At the PBEsol on HSE06 geometries level, the complex formed by a vacancy on the nitrogen sublattice and substitutional magnesium on the aluminum site in wurtzite AlN (charge +1, spin 1/2, about Cs symmetry, nucleus: N with 4 Al at 1.85 to 1.91 Å, 1.85 Å from the atom with the most spin, mean of 2 alike) shows an isotropic ¹⁴N hfcc of 5.00 MHz, a ¹⁴N dipolar HFCC A_dip (A∥ = A_iso + 2A_dip) of 1.65 MHz, a CQ(¹⁴N) of 0.44 MHz and a Voronoi spin population of the atom of 0.032 electrons.

According to r2SCAN on HSE06 geometries, the complex formed by interstitial fluorine and substitutional cadmium on the gallium site in hexagonal GaN (charge -1, spin 1/2, about C1 symmetry, nucleus: N with 3 Ga at 1.88 to 2.02 Å and 1 Cd at 2.52 Å, with the most spin) (remark: in a test radical the isotropic part was over 25% off the all-electron value) has an isotropic ¹⁴N hfcc of 48.3 MHz and a ¹⁴N dipolar HFCC A_dip (A∥ = A_iso + 2A_dip) of 34.0 MHz.

At the HSE06 level, the complex formed by substitutional magnesium on the boron site and substitutional carbon on the nitrogen site in c-BN (charge -1, spin 1/2, about C3v symmetry, nucleus: N with 4 B at 1.55 to 1.58 Å, 2.6 Å from the atom with the most spin, mean of 6 alike) shows an isotropic ¹⁴N hfcc of 1.07 MHz, a ¹⁴N dipolar HFCC A_dip (A∥ = A_iso + 2A_dip) of 0.40 MHz, a Voronoi spin population of the atom of 0.004 electrons and a p-orbital spin population in the atom's PAW sphere of 0.003 electrons.

According to PBEsol on HSE06 geometries, substitutional rhodium on the silicon site in beta-N4Si3 (P63/m, hexagonal) (charge -2, spin 3/2, about Cs symmetry, nucleus: N with 2 Si at 1.64 Å and 1 Rh at 2.04 Å, 2.04 Å from the atom with the most spin, mean of 2 alike) has an isotropic ¹⁴N hfcc of 5.03 MHz, a ¹⁴N dipolar HFCC A_dip (A∥ = A_iso + 2A_dip) of 1.57 MHz, a CQ(¹⁴N) of -1.43 MHz and a Voronoi spin population of the atom of 0.159 electrons.

According to PBEsol on HSE06 geometries, the complex formed by substitutional phosphorus on the silicon site and substitutional phosphorus on the silicon site in N2OSi2 (Cmc21, orthorhombic) (charge +1, spin 1/2, about C1 symmetry, nucleus: N with 1 P at 1.67 Å and 2 Si at 1.75 to 1.76 Å, 1.67 Å from the atom with the most spin) (remark: this charge is never the stable one) has an isotropic ¹⁴N hfcc of 26.9 MHz, a ¹⁴N dipolar HFCC A_dip (A∥ = A_iso + 2A_dip) of 4.23 MHz, a CQ(¹⁴N) of -2.65 MHz and a Voronoi spin population of the atom of 0.083 electrons.